Simulation summary

Crystal & System & Functional & Remark & Shift of the onset of the O K-edge absorption (relative to the same atom without the defect) [eV] & Shift of the centroid of the O K-edge absorption (relative to the same atom without the defect) [eV] \\
\hline
low-density amorphous InGaZnO4 (5.24 g/cm³) & O atom (of a hydroxyl; neighbours In at 2.20 Å (which has 6 O), In at 2.22 Å (6 O), In at 2.22 Å (6 O); H at 0.982 Å; 0.98 Å from the defect) at interstitial H (charge +1; as a hydroxyl; nearest metals Zn at 2.4 Å, Zn at 2.4 Å, In at 2.7 Å, In at 2.7 Å and In at 2.7 Å) & LAK with a full core hole on r2SCAN geometries & such values missed their lab check; a learned potential made the glass & 2.36 & 1.45 \\
amorphous phase of In-Ga-Zn-O with 4:1:1 cation stoichiometry & O atom (of a hydroxyl; neighbours In at 2.16 Å (which has 6 O), In at 2.23 Å (5 O), In at 2.51 Å (6 O); H at 0.988 Å; 0.99 Å from the defect) at interstitial H (charge +1; as a hydroxyl; nearest metals Ga at 2.6 Å, In at 2.6 Å, In at 2.8 Å, In at 3.0 Å and In at 3.3 Å) & LAK with a full core hole on r2SCAN geometries & such values missed their lab check; a learned potential made the glass; the structure isn't a minimum in HSE06; includes a lasting rearrangement of the glass & 1.15 & 0.89 \\
a-Ga2O3 & O atom (neighbours Ga at 1.75 Å (which has 3 O), Ga at 1.81 Å (4 O); 2.66 Å from the defect) at an O vacancy (charge +2; the missing O was bonded to 3 Ga; nearest metals Ga at 2.4 Å, Ga at 2.5 Å, Ga at 2.7 Å, Ga at 3.1 Å and Ga at 3.7 Å) & r2SCAN with half a core hole & such values missed their lab check; a learned potential made the glass; includes a lasting rearrangement of the glass & -2.34 & -0.62 \\
amorphous GaZnO_x (Ga/Zn = 1/2) & O atom (neighbours Zn at 1.94 Å (which has 3 O), Ga at 1.95 Å (4 O), Zn at 2.02 Å (4 O), Zn at 2.14 Å (5 O); 3.47 Å from the defect) at an O vacancy (charge +2; the missing O was bonded to 1 Ga and 3 Zn; nearest metals Zn at 2.3 Å, Zn at 2.4 Å, Zn at 2.7 Å, Ga at 3.0 Å and Ga at 3.5 Å) & r2SCAN with a full core hole & such values missed their lab check; a learned potential made the glass & -0.09 & -0.04 \\
amorphous In-Ga-Zn oxide (In:Ga:Zn = 2:1:3) & O atom (neighbours Zn at 1.92 Å (which has 4 O), Ga at 2.07 Å (5 O), Zn at 2.24 Å (5 O), In at 2.30 Å (5 O), In at 2.34 Å (5 O); 2.88 Å from the defect) at an O vacancy (charge +2; the missing O was bonded to 3 In and 1 Zn; nearest metals In at 2.3 Å, In at 2.3 Å, In at 2.4 Å, Zn at 2.8 Å and Zn at 3.3 Å) & LAK with a full core hole on r2SCAN geometries & such values missed their lab check; a learned potential made the glass & -0.04 & 0.11 \\
amorphous InGaO_x (In/Ga = 1/5) & O atom (of a hydroxyl; neighbours Ga at 1.87 Å (which has 4 O), In at 2.19 Å (5 O); H at 0.999 Å; 1.0 Å from the defect) at interstitial H (charge +1; as a hydroxyl; nearest metals Ga at 2.4 Å, In at 2.6 Å, Ga at 2.7 Å, Ga at 2.9 Å and Ga at 3.0 Å) & r2SCAN with a full core hole & such values missed their lab check; a learned potential made the glass & 1.20 & 0.77 \\
amorphous phase of In-Ga-Zn-O with 2:3:1 cation stoichiometry & O atom (neighbours Ga at 1.85 Å (which has 4 O), Ga at 1.86 Å (4 O), In at 2.13 Å (5 O); 3.92 Å from the defect) at an O vacancy (charge 0; the missing O was bonded to 1 In and 3 Ga; nearest metals In at 1.8 Å, Ga at 2.0 Å, Ga at 2.3 Å, Ga at 2.3 Å and Zn at 3.5 Å) & r2SCAN with half a core hole & such values missed their lab check; a learned potential made the glass & 0.14 & -0.24 \\
amorphous In-Ga-Zn oxide (In:Ga:Zn = 1:4:1) & O atom (neighbours Ga at 1.80 Å (which has 3 O), Ga at 1.95 Å (5 O), Zn at 1.95 Å (4 O); 2.7 Å from the defect) at an O vacancy (charge +2; the missing O was bonded to 1 In, 1 Ga and 1 Zn; nearest metals Ga at 2.4 Å, Zn at 2.6 Å, In at 2.6 Å, Ga at 2.8 Å and Ga at 2.9 Å) & r2SCAN with a full core hole & such values missed their lab check; a learned potential made the glass & -1.35 & -0.15 \\